| Compound | Case | Method | Remark | Initial-state In 1s core-level binding energy shift relative to the In average in the defect-free film [eV] | Initial-state In 1s core-level shift (CLS) from the same atom's binding energy in the pristine structure [eV] |
|---|---|---|---|---|---|
| low-density amorphous InGaZnO4 (5.53 g/cm³) | In atom (neighbours O at 2.02, 2.07, 2.12, 2.13 and 2.64 Å; nearest metal Zn at 3.03 Å; 2.85 Å from the defect) at interstitial H (charge +1; as a hydroxyl; nearest metals Ga at 2.3 Å, Ga at 2.3 Å, Zn at 2.5 Å, In at 2.9 Å and In at 3.0 Å) | r2SCAN | not checked against measurements; a learned potential made the glass; includes a lasting rearrangement of the glass; without the cell's charged background, about 0.2 eV higher per unit of positive charge; with the core hole its sign may differ | 0.07 | 0.34 |